DFT results

Ti₅Co₆Cu [Immm, No. 71] by vdW-DF-C09 (remark: doubtful: it includes the strain energy of another functional's geometry) → ΔHf -0.4 eV per atom
ordered Sn₀.₁Ge₀.₉ [I-4m2, No. 119] by vdW-DF-cx (remark: doubtful: it includes the strain energy of another functional's geometry) → ΔHf 0.0 eV per atom
Rb₂HgSnSe₄ [I-42m, No. 121] by DFT (LDA) → ΔHf -0.7 eV per atom
Ca₂TiO₃F₂ [P4/nmm, No. 129] by hybrid DFT (HSE06) → ΔHf -3.5 eV per atom
In₃TeS₂ [P-3m1, No. 164] by rev-vdW-DF2 → ΔHf -0.4 eV per atom
MnGe4S5 [I4] by DFT (r2SCAN) (remark: not the ground state) → ΔHf -0.4 eV per atom
NiSe2 [Pa-3] by rVV10 → ΔHf -0.2 eV per atom; vs experiment: formation enthalpy -0.376 eV/atom (298 K)
MgHg2Zn2Te5 [C2221] by SOGGA → ΔHf -0.3 eV per atom
Ge₃H₁₂AlN [R3m, No. 160] by r²SCAN+rVV10 → ΔHf 0.1 eV per atom
RhTeCl [C2/m] by r²SCAN+rVV10 → ΔHf -0.7 eV per atom
Sc₄As₃S [Cmmm, No. 65] by SevenNet-l3i5 (machine-learned potential) → ΔHf -1.5 eV per atom
Y2Zr2Se3S3 [Pm] by DFT (r2SCAN) → ΔHf -1.9 eV per atom
C₂H₆Cl₅SeTa [Cmc2₁, No. 36] by r²SCAN+D3(BJ)+SOC (remark: doubtful: it includes the strain energy of another functional's geometry) → ΔHf -0.8 eV per atom
MgScRhPt [F-43m, No. 216] by OFR2 → ΔHf -0.9 eV per atom
Na₄HF₃ [Pm-3m, No. 221] by PET-MAD-S 1.6 (machine-learned potential) → ΔHf -2.3 eV per atom
Mn₂Pt₃Ni₅ [P4/mmm, No. 123] by DFT-PBEsol → ΔHf 0.0 eV per atom
MnZnSc₄Se₈ [F-43m, No. 216] by DFT (r2SCAN) → ΔHf -1.7 eV per atom
Cu₈Si [I4/mmm, No. 139] by DFT-PBEsol → ΔHf -0.1 eV per atom
PbHg4S3Se2 [Imm2] by DFT (r2SCAN) → ΔHf -0.3 eV per atom
In6AlSb7 [R3] by DFT (LDA) → ΔHf -0.1 eV per atom
Cd5Pb2S6Se [R3m] by r²SCAN+D3(BJ) (remark: doubtful: it includes the strain energy of another functional's geometry) → ΔHf -0.7 eV per atom
CuAgBi₂O₄ [P1, No. 1] by MACE-MPA-0 (machine-learned potential) → ΔHf -0.8 eV per atom
Cd₄ZnSe₃STe [C2, No. 5], ordered, space group C2, 40% unlike pairs by DFT (r2SCAN) → ΔHf -0.7 eV per atom
Sc₄Ga₂O [I4/mmm, No. 139] by DFT (r2SCAN) → ΔHf -1.4 eV per atom